Task: estimate the HSE06+SOC result for hole transport in S2 Ti1 in R-3m, no. 166.
Answer: largest ratio of power factor to scattering time at 300 K with a thermopower of at least 100 μV/K in magnitude 10 ×10¹⁰ W/(m K² s)

Task: estimate the r²SCAN+SOC result for hole transport in Ge1 Mg1 P2 in P-4m2, no. 115 (remark: The undoped crystal's own electrons and holes change the coefficient by 10 μV/K or more up to 10¹⁸ per cm³ at 600 K and up to 10¹⁹ at 900 K, and the second set's often at heavier doping and lower temperature too. Those values, of which some even have their sign reversed, hang on the gap, and on giving electrons and holes the same relaxation time. r2SCAN usually makes a gap too narrow. HSE06 gives these bands a gap of 1.01 eV).
Answer: maximum PF/τ at 300 K 49 ×10¹⁰ W/(m K² s), maximum PF/τ at 600 K 96 ×10¹⁰ W/(m K² s) and maximum PF/τ at 900 K 130 ×10¹⁰ W/(m K² s)

Task: estimate the r²SCAN+SOC result for hole transport in ordered Hg0.5Cd0.5Se in P3m1, no. 156 (remark: The undoped crystal's own electrons and holes change the coefficient by 10 μV/K or more up to 10¹⁹ per cm³ at 300 K, up to 10¹⁹ at 600 K and up to 10²⁰ at 900 K, and the second set's often at heavier doping and lower temperature too. Those values, of which some even have their sign reversed, hang on the gap, and on giving electrons and holes the same relaxation time. r2SCAN usually makes a gap too narrow. HSE06 gives these bands a gap of 0.47 eV).
Answer: largest ratio of power factor to scattering time at 300 K with a thermopower of at least 100 μV/K in magnitude 5.0 ×10¹⁰ W/(m K² s) and largest ratio of power factor to scattering time at 600 K with a thermopower of at least 100 μV/K in magnitude 18 ×10¹⁰ W/(m K² s)

Q: What does HSE06+SOC give for electrons in the conduction band of Ag2 As1 Cu1 S4 in I-4, no. 82?
A: The largest ratio of power factor to scattering time at 300 K with a thermopower of at least 100 μV/K in magnitude is 1.6 ×10¹⁰ W/(m K² s) and the largest ratio of power factor to scattering time at 600 K with a thermopower of at least 100 μV/K in magnitude is 16 ×10¹⁰ W/(m K² s).

Task: estimate the HSE06+SOC result for hole transport in Al1 In1 O3 in Pnma, no. 62.
Answer: maximum PF/τ at 300 K 21 ×10¹⁰ W/(m K² s), maximum PF/τ at 600 K 36 ×10¹⁰ W/(m K² s) and maximum PF/τ at 900 K 40 ×10¹⁰ W/(m K² s)

Task: estimate the HSE06+SOC result for hole transport in Cl1 H2 Lu1 O2 in P21/m, no. 11.
Answer: maximum PF/τ at 300 K 7.5 ×10¹⁰ W/(m K² s), maximum PF/τ at 600 K 21 ×10¹⁰ W/(m K² s) and maximum PF/τ at 900 K 36 ×10¹⁰ W/(m K² s)

Q: What does r²SCAN+SOC give for electrons in the conduction band of Ag2 O2 Pb1 in C2/c, no. 15?
A: The largest ratio of power factor to scattering time at 600 K with a thermopower of at least 100 μV/K in magnitude is 8.5 ×10¹⁰ W/(m K² s) and the largest ratio of power factor to scattering time at 900 K with a thermopower of at least 100 μV/K in magnitude is 23 ×10¹⁰ W/(m K² s).

Q: What does HSE06+SOC give for electrons in the conduction band of wurtzite GaAs in P63mc, no. 186?
A: The maximum PF/τ at 300 K is 18 ×10¹⁰ W/(m K² s), the maximum PF/τ at 600 K is 64 ×10¹⁰ W/(m K² s) and the maximum PF/τ at 900 K is 130 ×10¹⁰ W/(m K² s).

Task: estimate the HSE06+SOC result for hole transport in Ag2 K1 S4 Sb1 in I-42m, no. 121.
Answer: largest ratio of power factor to scattering time at 300 K with a thermopower of at least 100 μV/K in magnitude 3.2 ×10¹⁰ W/(m K² s) and largest ratio of power factor to scattering time at 600 K with a thermopower of at least 100 μV/K in magnitude 9.9 ×10¹⁰ W/(m K² s)

Task: estimate the r²SCAN+SOC result for hole transport in Ca1 Sn5 Te6 in C2/m, no. 12 (remark: The undoped crystal's own electrons and holes change the coefficient by 10 μV/K or more up to 10¹⁸ per cm³ at 600 K and up to 10¹⁹ at 900 K, and the second set's often at heavier doping and lower temperature too. Those values hang on the gap, and on giving electrons and holes the same relaxation time. r2SCAN usually makes a gap too narrow. HSE06 gives these bands a gap of 0.51 eV).
Answer: largest ratio of power factor to scattering time at 300 K with a thermopower of at least 100 μV/K in magnitude 13 ×10¹⁰ W/(m K² s)

Task: estimate the HSE06+SOC result for hole transport in B1 Be2 F2 K1 O3 in R-3c, no. 167.
Answer: maximum PF/τ at 300 K 16 ×10¹⁰ W/(m K² s), maximum PF/τ at 600 K 24 ×10¹⁰ W/(m K² s) and maximum PF/τ at 900 K 28 ×10¹⁰ W/(m K² s)

Task: estimate the r²SCAN+SOC result for hole transport in cubic CsPbCl3.
Answer: maximum PF/τ at 300 K 1.6 ×10¹⁰ W/(m K² s), maximum PF/τ at 600 K 4.4 ×10¹⁰ W/(m K² s) and maximum PF/τ at 900 K 9.3 ×10¹⁰ W/(m K² s)

Q: What does r²SCAN+SOC give for hole transport in Al2 Ba1 Ge1 S6 in P1, no. 1?
A: The maximum PF/τ at 300 K is 14 ×10¹⁰ W/(m K² s), the maximum PF/τ at 600 K is 21 ×10¹⁰ W/(m K² s) and the maximum PF/τ at 900 K is 23 ×10¹⁰ W/(m K² s).

Task: estimate the HSE06+SOC result for electrons in the conduction band of S2 Se1 in P1, no. 1.
Answer: maximum PF/τ at 300 K 10 ×10¹⁰ W/(m K² s), maximum PF/τ at 600 K 30 ×10¹⁰ W/(m K² s) and maximum PF/τ at 900 K 46 ×10¹⁰ W/(m K² s)

Q: What does r²SCAN+SOC give for electrons in the conduction band of Ag2 Hg1 S2 Sn1 Te2 in Fmm2, no. 42 (remark: The undoped crystal's own electrons and holes change the coefficient by 10 μV/K or more up to 10¹⁸ per cm³ at 300 K, up to 10¹⁹ at 600 K and up to 10²⁰ at 900 K, and the second set's often at heavier doping and lower temperature too. Those values hang on the overlap, and on giving electrons and holes the same relaxation time. r2SCAN can close a real gap. HSE06 gives these bands a gap of 0.29 eV)?
A: The maximum PF/τ at 300 K is 2.3 ×10¹⁰ W/(m K² s), the maximum PF/τ at 600 K is 8.9 ×10¹⁰ W/(m K² s) and the maximum PF/τ at 900 K is 19 ×10¹⁰ W/(m K² s).

Task: estimate the r²SCAN+SOC result for hole transport in Bi1 In2 Te4 in P4/nnc, no. 126 (remark: The undoped crystal's own electrons and holes change the coefficient by 10 μV/K or more up to 10¹⁸ per cm³ at 900 K, and the second set's often at heavier doping and lower temperature too. Those values hang on the gap, and on giving electrons and holes the same relaxation time. r2SCAN usually makes a gap too narrow. HSE06 gives these bands a gap of 1.17 eV).
Answer: maximum PF/τ at 300 K 6.9 ×10¹⁰ W/(m K² s), maximum PF/τ at 600 K 13 ×10¹⁰ W/(m K² s) and maximum PF/τ at 900 K 16 ×10¹⁰ W/(m K² s)

Task: estimate the r²SCAN+SOC result for electrons in the conduction band of Cu1 Sc1 Si1 in P-62m, no. 189 (remark: The undoped crystal's own electrons and holes change the coefficient by 10 μV/K or more up to 10²¹ per cm³ at 300 K, up to 10²¹ at 600 K and up to 10²¹ at 900 K, and the second set's often at heavier doping and lower temperature too. Those values hang on the overlap, and on giving electrons and holes the same relaxation time. r2SCAN can close a real gap. HSE06 gives these bands no gap).
Answer: maximum PF/τ at 300 K 0.66 ×10¹⁰ W/(m K² s), maximum PF/τ at 600 K 1.1 ×10¹⁰ W/(m K² s) and maximum PF/τ at 900 K 0.68 ×10¹⁰ W/(m K² s)

Q: What does r²SCAN+SOC give for electrons in Pt3Bi2S2 in I213 (remark: The undoped crystal's own electrons and holes change the coefficient by 10 μV/K or more up to 10²¹ per cm³ at 300 K, up to 10²¹ at 600 K and up to 10²¹ at 900 K, and the second set's often at heavier doping and lower temperature too. Those values hang on the overlap, and on giving electrons and holes the same relaxation time. r2SCAN can close a real gap)?
A: The maximum PF/τ at 300 K is 1.5 ×10¹⁰ W/(m K² s), the maximum PF/τ at 600 K is 2.6 ×10¹⁰ W/(m K² s) and the maximum PF/τ at 900 K is 2.3 ×10¹⁰ W/(m K² s).

Task: estimate the r²SCAN+SOC result for hole transport in In1 N4 Ta1 Zn2 in Pmn21, no. 31.
Answer: largest ratio of power factor to scattering time at 300 K with a thermopower of at least 100 μV/K in magnitude 7.2 ×10¹⁰ W/(m K² s)

Q: What does HSE06+SOC give for hole transport in Mg2 N3 Ta1 in Cmc21, no. 36?
A: The maximum PF/τ at 300 K is 23 ×10¹⁰ W/(m K² s), the maximum PF/τ at 600 K is 45 ×10¹⁰ W/(m K² s) and the maximum PF/τ at 900 K is 55 ×10¹⁰ W/(m K² s).

Q: What does r²SCAN+SOC give for hole transport in Cs1 Cu1 O1 in Cmcm, no. 63 (remark: The undoped crystal's own electrons and holes change the coefficient by 10 μV/K or more up to 10¹⁸ per cm³ at 900 K, and the second set's often at heavier doping and lower temperature too. Those values hang on the gap, and on giving electrons and holes the same relaxation time. r2SCAN usually makes a gap too narrow. HSE06 gives these bands a gap of 2.20 eV)?
A: The maximum PF/τ at 300 K is 24 ×10¹⁰ W/(m K² s), the maximum PF/τ at 600 K is 44 ×10¹⁰ W/(m K² s) and the maximum PF/τ at 900 K is 55 ×10¹⁰ W/(m K² s).

Task: estimate the HSE06+SOC result for electrons in the conduction band of C1 Ca1 O3 in P321, no. 150.
Answer: largest ratio of power factor to scattering time at 300 K with a thermopower of at least 100 μV/K in magnitude 5.6 ×10¹⁰ W/(m K² s)

Q: What does r²SCAN+SOC give for electrons in the conduction band of Bi2 Pd4 Sb2 Zr3 in I-42m, no. 121 (remark: The undoped crystal's own electrons and holes change the coefficient by 10 μV/K or more up to 10¹⁸ per cm³ at 600 K and up to 10¹⁹ at 900 K, and the second set's often at heavier doping and lower temperature too. Those values hang on the gap, and on giving electrons and holes the same relaxation time. HSE06 gives these bands a gap of 0.78 eV)?
A: The largest ratio of power factor to scattering time at 300 K with a thermopower of at least 100 μV/K in magnitude is 13 ×10¹⁰ W/(m K² s).

Task: estimate the r²SCAN+SOC result for electrons in the conduction band of F2 Ga1 in C2/c, no. 15.
Answer: maximum PF/τ at 300 K 3.1 ×10¹⁰ W/(m K² s), maximum PF/τ at 600 K 8.7 ×10¹⁰ W/(m K² s) and maximum PF/τ at 900 K 16 ×10¹⁰ W/(m K² s)

Task: estimate the HSE06+SOC result for electrons in the conduction band of arsenopyrite-type RuSbTe.
Answer: maximum PF/τ at 300 K 19 ×10¹⁰ W/(m K² s), maximum PF/τ at 600 K 42 ×10¹⁰ W/(m K² s) and maximum PF/τ at 900 K 58 ×10¹⁰ W/(m K² s)

Q: What does r²SCAN+SOC give for hole transport in B7 W1 Y3 in Cmcm, no. 63 (remark: The undoped crystal's own electrons and holes change the coefficient by 10 μV/K or more up to 10²¹ per cm³ at 300 K, up to 10²¹ at 600 K and up to 10²¹ at 900 K, and the second set's often at heavier doping and lower temperature too. Those values, of which some even have their sign reversed, hang on the overlap, and on giving electrons and holes the same relaxation time. r2SCAN can close a real gap. HSE06 gives these bands no gap)?
A: The maximum PF/τ at 300 K is 12 ×10¹⁰ W/(m K² s), the maximum PF/τ at 600 K is 8.9 ×10¹⁰ W/(m K² s) and the maximum PF/τ at 900 K is 3.5 ×10¹⁰ W/(m K² s).

Task: estimate the r²SCAN+SOC result for electrons in the conduction band of 4H-Ge (remark: The undoped crystal's own electrons and holes change the coefficient by 10 μV/K or more up to 10¹⁹ per cm³ at 600 K and up to 10¹⁹ at 900 K, and the second set's often at heavier doping and lower temperature too. Those values hang on the gap, and on giving electrons and holes the same relaxation time. r2SCAN usually makes a gap too narrow. HSE06 gives these bands a gap of 0.53 eV).
Answer: maximum PF/τ at 300 K 24 ×10¹⁰ W/(m K² s), maximum PF/τ at 600 K 72 ×10¹⁰ W/(m K² s) and maximum PF/τ at 900 K 130 ×10¹⁰ W/(m K² s)

Q: What does r²SCAN+SOC give for electrons in the conduction band of rhombohedral CsGeBr3?
A: The maximum PF/τ at 300 K is 12 ×10¹⁰ W/(m K² s), the maximum PF/τ at 600 K is 45 ×10¹⁰ W/(m K² s) and the maximum PF/τ at 900 K is 90 ×10¹⁰ W/(m K² s).

Q: What does r²SCAN+SOC give for electrons in the conduction band of Na2 S2 Zn1 in Ibam, no. 72?
A: The maximum PF/τ at 300 K is 2.1 ×10¹⁰ W/(m K² s), the maximum PF/τ at 600 K is 5.9 ×10¹⁰ W/(m K² s) and the maximum PF/τ at 900 K is 11 ×10¹⁰ W/(m K² s).

Q: What does HSE06+SOC give for electrons in the conduction band of Ag1 In1 S1 Se1 in Cc, no. 9?
A: The maximum PF/τ at 300 K is 1.4 ×10¹⁰ W/(m K² s), the maximum PF/τ at 600 K is 3.9 ×10¹⁰ W/(m K² s) and the maximum PF/τ at 900 K is 7.1 ×10¹⁰ W/(m K² s).

Task: estimate the HSE06+SOC result for electrons in the conduction band of Bi1 La1 O2 Te1 in I4mm, no. 107.
Answer: maximum PF/τ at 300 K 8.9 ×10¹⁰ W/(m K² s), maximum PF/τ at 600 K 22 ×10¹⁰ W/(m K² s) and maximum PF/τ at 900 K 33 ×10¹⁰ W/(m K² s)

Q: What does r²SCAN+SOC give for electrons in the conduction band of Ag5 F2 O4 V1 in Amm2, no. 38 (remark: The undoped crystal's own electrons and holes change the coefficient by 10 μV/K or more up to 10¹⁸ per cm³ at 900 K, and the second set's often at heavier doping and lower temperature too. Those values hang on the gap, and on giving electrons and holes the same relaxation time. r2SCAN usually makes a gap too narrow. HSE06 gives these bands a gap of 1.97 eV)?
A: The maximum PF/τ at 300 K is 5.8 ×10¹⁰ W/(m K² s), the maximum PF/τ at 600 K is 16 ×10¹⁰ W/(m K² s) and the maximum PF/τ at 900 K is 27 ×10¹⁰ W/(m K² s).